1. GaAlNAs (P3m1), neutral gallium monovacancy, 36-atom supercell, referenced to the pure elements: PBE ΔE$_{f}$ 1.00 eV
2. Sn$_{2}$S$_{2}$SeTe (P3m1), neutral antisite tin on the tellurium sublattice, -0.75% biaxial epitaxial strain on (0001) (ordered-phase indexing), 24-atom simulation cell, elemental phases as reference: optB88-vdW (remark: doubtful: it includes the strain energy of another functional's geometry) ΔE$_{f}$ -0.44 eV
3. K2BrCl (P4/mmm), neutral Br vacancy, 32-atom cell, from the pure elements: PBEsol ΔE$_{f}$ 4.21 eV
4. ZrN (P6$_{3}$/mmc), neutral nitrogen monovacancy, Zr-rich environment, 36 atoms per supercell: PBE ΔE$_{f}$ -0.22 eV